According to transition-state theory on rev-vdW-DF2//r2SCAN+rVV10, bis(ethylcyclopentadienyl)ruthenium adsorbed on a full inhibitor layer of methanesulfonic acid (bound by MeSO3H → CH3SO3* + ½ H2; 5.6 per nm²) on pristine (100) surface of TiN (1.78 nm² surface unit cell) (remark: not checked against measurements; with estimated vibrations) has a base-10 logarithm of the rate constant for desorption of the intact molecule in s⁻¹ at 150 °C of 12.5.
At the transition-state theory on rev-vdW-DF2//r2SCAN+rVV10 level, (cyclopentadienyl)trimethoxohafnium adsorbed on a full inhibitor layer of butanethiol (bound by BuSH + OH* → C4H9S* + H2O; 3.3 per nm²) on a-HfO2 (6.7 OH/nm²) (1.19 nm² surface unit cell) (remark: not checked against measurements; one patch of a glass that a learned potential made; with estimated vibrations) shows a base-10 logarithm of the rate constant for desorption of the intact molecule in s⁻¹ at 150 °C of 12.0.
According to transition-state theory on optB88-vdW//r2SCAN+rVV10, bis(cyclopentadienyl)dimethylhafnium adsorbed on a full inhibitor layer of acetic acid (bound by AcOH → C2H3O2* + ½ H2; 6.7 per nm²), less one molecule per cell, on pristine Cu(111) (1.48 nm² surface unit cell) (remark: not checked against measurements; with estimated vibrations) has a base-10 logarithm of the rate constant for desorption of the intact molecule in s⁻¹ at 150 °C of 10.3, a base-10 logarithm of the rate constant for desorption of the intact molecule in s⁻¹ at 250 °C of 11.7 and a base-10 logarithm of the rate constant for desorption of the intact molecule in s⁻¹ at 350 °C of 12.7.
At the transition-state theory on HSE06-D3(BJ)//r2SCAN+rVV10 level, tris(tert-butoxy)(hydroxy)silane adsorbed on a full inhibitor layer of (dimethylamino)trimethylsilane (bound by SiMe3(NMe2) + H* → SiC3H9* + C2H7N; 2.8 per nm²) on a-SiO2 (4.1 OH/nm²) (1.45 nm² surface unit cell) (remark: not checked against measurements; one patch of a glass that a learned potential made; the slab has a lower form; with estimated vibrations) shows a base-10 logarithm of the rate constant for desorption of the intact molecule in s⁻¹ at 150 °C of 11.4 and a base-10 logarithm of the rate constant for desorption of the intact molecule in s⁻¹ at 250 °C of 13.0.